Computed values

HSE06 ΔSCF on r2SCAN+rVV10 geometries gives an S atom (bonded to H and C, and to Ti of the surface) of intact adsorbed MeSH on bare (101) surface of anatase TiO2 (θ = 0.86 nm⁻²) (remark: its lab check passed, but had no case like this) a S 2p3/2 binding energy (referenced to the vacuum level of the adsorbate-free surface, calibrated to one measured line) of 169.34 eV.
PBEsol ΔSCF on r2SCAN+rVV10 geometries gives an S atom (in SH; bonded to H, and to Al of the surface; accepting an H bond from O) of reacted H2S (split into SH (on Al) and H (on O)) on Al2O3(1-102) (α phase, hydroxylated, terminal OH: 4.1 nm⁻², bridging OH: 4.1 nm⁻²) (θ = 0.82 nm⁻²) (remark: its lab check passed, but had no case like this; other products may be lower) a S 2p3/2 binding energy (referenced to the vacuum level of the adsorbate-free surface, calibrated to one measured line) of 166.71 eV.
r2SCAN ΔSCF on r2SCAN+rVV10 geometries predicts that a surface S atom (bonded to 2 H and Zn; donating an H bond to Cl, donating an H bond to S; level with the adsorbate-free surface's top heavy atom) beside reacted HCl (split into Cl (on Zn) and H (on S)) on cubic (zinc-blende) ZnS(110) with a 1:1 H2S:top-layer Zn ratio, one third of the H2S split to SH + H (θ = 0.82 nm⁻²) (remark: its lab check passed, but had no case like this; the surface is metastable, as it has a lower form; other products may be lower) has a S 2p3/2 binding energy (referenced to the vacuum level of the adsorbate-free surface, calibrated to one measured line) of 168.66 eV, a S 2p3/2 core-level shift with respect to the substrate line of 2.29 eV, a S 2p3/2 CLS in the initial-state approximation, relative to the substrate peak of 1.30 eV and a relaxation contribution to the S 2p3/2 chemical shift with respect to the substrate peak of 0.99 eV.